First-principles data

compound & symmetry & system & theory & remark & result \\
\hline
Cr2Ta2O11 & R-3m, #166 & - & r2SCAN+rVV10 & - & cohesive energy with spin-orbit coupling 6.02 eV/atom \\
Sr(H2PO2)2 & C2/c & holes & HSE06 with spin–orbit coupling & - & Seebeck coefficient at 600 K (doping 1e+18 per cm³) 780 μV/K; Seebeck coefficient at 600 K (doping 1e+19 per cm³) 581 μV/K; Seebeck coefficient at 600 K (doping 1e+20 per cm³) 384 μV/K; Seebeck coefficient at 600 K (doping 1e+21 per cm³) 192 μV/K \\
NdZnSbO & P4/nmm, #129 & free carriers (electrons) & r2SCAN with spin–orbit coupling & The undoped crystal's own electrons and holes change the coefficient by 10 μV/K or more up to 10¹⁹ per cm³ at 600 K and up to 10¹⁹ at 900 K, and the second set's often at heavier doping and lower temperature too. Those values hang on the gap, and on giving electrons and holes the same relaxation time. r2SCAN usually makes a gap too narrow. In the DFT code and without spin-orbit coupling, HSE06 gives these bands a gap of 0.83 eV & Seebeck coefficient at 600 K (doping 1e+18 per cm³) -146 μV/K; Seebeck coefficient at 600 K (doping 1e+19 per cm³) -228 μV/K; Seebeck coefficient at 600 K (doping 1e+20 per cm³) -92 μV/K; Seebeck coefficient at 600 K (doping 1e+21 per cm³) -62 μV/K \\
CsH2PO2 & Pnma, #62 & hole carriers & r2SCAN with spin–orbit coupling & The holes are so heavy that they may hop rather than move in bands, which the calculation assumes & Seebeck coefficient at 600 K (doping 1e+18 per cm³) 800 μV/K; Seebeck coefficient at 600 K (doping 1e+19 per cm³) 602 μV/K; Seebeck coefficient at 600 K (doping 1e+20 per cm³) 403 μV/K; Seebeck coefficient at 600 K (doping 1e+21 per cm³) 202 μV/K \\
ZnCoCr4O8 & F-43m, #216 & - & r2SCAN+U & - & energy above hull 1 meV/atom; density 5.27 g/cm³ \\
morinite (NaCa2Al2(PO4)2(OH)F4·2H2O) & - & - & r2SCAN & without LO-TO splitting & highest zone-center phonon frequency 3478 cm⁻¹ \\
TiSe3 & P21/m, #11 & hole carriers & r2SCAN with spin–orbit coupling & The undoped crystal's own electrons and holes change the coefficient by 10 μV/K or more up to 10¹⁹ per cm³ at 300 K, up to 10²⁰ at 600 K and up to 10²⁰ at 900 K, and the second set's often at heavier doping and lower temperature too. Those values, of which some even have their sign reversed, hang on the gap, and on giving electrons and holes the same relaxation time. r2SCAN usually makes a gap too narrow. HSE06 gives these bands a gap of 0.46 eV & Seebeck coefficient at 600 K (doping 1e+18 per cm³) -129 μV/K; Seebeck coefficient at 600 K (doping 1e+19 per cm³) -100 μV/K; Seebeck coefficient at 600 K (doping 1e+20 per cm³) 110 μV/K; Seebeck coefficient at 600 K (doping 1e+21 per cm³) 80 μV/K \\
La2Ag2O2TeS & P4mm, #99 & - & r2SCAN & - & elastic constant (C11) 144 GPa; elastic constant (C12) 49.1 GPa; elastic constant (C13) 50.7 GPa; elastic constant (C33) 88.5 GPa; elastic constant (C44) 30.9 GPa; elastic constant (C66) 43.7 GPa \\